Calculated properties

| compound | space group | system | method | remark | result |
|---|---|---|---|---|---|
| As1 Ga1 | No. 216 | Be substituting for Ga at the As core of the Lomer edge dislocation, Burgers vector 1/2⟨110⟩, line along ⟨110⟩, glide plane (001), core structure: 5/7 ring, one defect per 16.0 Å of line | HSE06 on r²SCAN geometries | the same calculation in r2SCAN missed its lab check in Si; includes the potential of a charged line, which depends on the cell; the crystal between the cell's cores is strongly sheared | defect–dislocation binding energy at EF = EV + 0.28 eV, positive for attraction 0.59 eV; defect–dislocation binding energy at EF = EV + 0.69 eV, positive for attraction 0.59 eV |
| C1 Si1 | No. 186 | oxygen interstitial at the 30-degree Si-core basal-plane Shockley partial, 4H polytype, Burgers vector 1/3⟨1-100⟩, line along ⟨11-20⟩, glide plane (0001), core structure: glide set, with its core atoms paired along the line, one defect per 12.3 Å of line | HSE06 on r²SCAN geometries | the same calculation in r2SCAN missed its lab check in Si | binding energy to the dislocation in charge state 0 (positive = attractive) 2.54 eV |
| Te1 Zn1 | No. 216 | interstitial Na at the full screw dislocation core, Burgers vector 1/2⟨110⟩, line along ⟨110⟩, lowest-energy core found, one defect per 17.3 Å of dislocation line | HSE06 on r²SCAN geometries | the same calculation in r2SCAN missed its lab check in Si; the core shifts or is rebuilt, so it depends on the defects' spacing | defect–dislocation binding energy at EF = EV + 0.13 eV, positive for attraction 1.12 eV; defect–dislocation binding energy at EF = EV + 1.84 eV, positive for attraction 1.40 eV |
| Si | No. 227 | As substituting for Si at an undissociated 60° dislocation, Burgers vector 1/2⟨110⟩, line along ⟨110⟩, glide plane (111), core structure: glide set, with a 5/7 ring and its core atoms paired along the line, one defect per 15.4 Å of line | r2SCAN | this method missed its lab check; the clean dislocation would itself be charged | binding energy to the dislocation in charge state +1 (positive = attractive) 0.29 eV |
| In1 P1 | No. 216 | Cu substituting for In at the In-core Lomer edge dislocation, Burgers vector 1/2⟨110⟩, line along ⟨110⟩, glide plane (001), core structure: 5/7 ring, one defect per 16.7 Å of line | r2SCAN | this method missed its lab check in Si; may be much too strong, as the cell's other dislocations add to the shear; the crystal between the cell's cores is strongly sheared | binding energy to the dislocation in charge state 0 (positive = attractive) 1.12 eV |
| C | No. 227 | O substituting for C at an undissociated 60° dislocation, Burgers vector 1/2⟨110⟩, line along ⟨110⟩, glide plane (111), core structure: glide set, with a 5/7 ring and its core atoms paired along the line, one defect per 10.1 Å of line | HSE06 on r²SCAN geometries | the same calculation in r2SCAN missed its lab check in Si | defect–dislocation binding energy at EF = EV + 0.05 eV, positive for attraction 3.72 eV; defect–dislocation binding energy at EF = EV + 4.3 eV, positive for attraction 5.33 eV |
| Pt | No. 225 | S solute substituting for Pt at the 60° dislocation with Burgers vector 1/2⟨110⟩, b = 1/2⟨110⟩, ξ ∥ ⟨110⟩, (111) glide plane, defect repeated periodically every 8.3 Å along the line | RPBE on PBEsol geometries | the same calculation in r2SCAN missed its lab check in other metals | Eb to the dislocation, positive if attractive 1.20 eV |
| Ta | No. 229 | Ta-site Bi at an edge dislocation with b ∥ ⟨100⟩, slip vector ⟨100⟩ on (011), line sense along ⟨011⟩, one defect per 9.3 Å of dislocation length | r²SCAN on PBEsol geometries | this method missed its lab check | Eb to the dislocation, positive if attractive 0.69 eV |
| W | No. 229 | Hf solute substituting for W at the screw dislocation with Burgers vector 1/2⟨111⟩, b = 1/2⟨111⟩, ξ ∥ ⟨111⟩, defect repeated periodically every 8.2 Å along the line | RPBE on PBEsol geometries | the same calculation in r2SCAN missed its lab check | Eb to the dislocation, positive if attractive 0.10 eV |
| Al1 N1 | No. 186 | O interstitial at the a+c mixed threading dislocation core, slip vector 1/3⟨11-23⟩, slip plane (1-100), line sense [0001], minimum-energy core found, single defect in a cell 10.0 Å long along the line | HSE06 on r²SCAN geometries | the same calculation in r2SCAN missed its lab check in Si; may not be converged with the cell's size | defect–dislocation binding energy at EF = EV + 1.35 eV, positive for attraction 4.52 eV; defect–dislocation binding energy at EF = EV + 4.15 eV, positive for attraction 5.57 eV |